pair of bare Co(0001) and, as its reference, amorphous SiO2 with 4.1 OH/nm², initial uptake of trimethylaluminium with no inhibitor, precursor gas at 10 Pa; transition-state theory on r²SCAN+rVV10 (no better than guessing on published processes) (remark: this method missed its lab check on sticking probabilities; first steps on ideal surfaces, not a film's selectivity; one patch of a glass that a learned potential made; the limits are for a further step that takes 1 s or no time; the slab has a lower form; this approach missed its lab check on selectivity; uptake on Co(0001) may be too high); lower limit of log10 of the uptake-rate ratio Co(0001)/SiO2 at 350 °C -2.3; upper estimate of log10 of the uptake rate on Co(0001) relative to SiO2 at 350 °C 0.0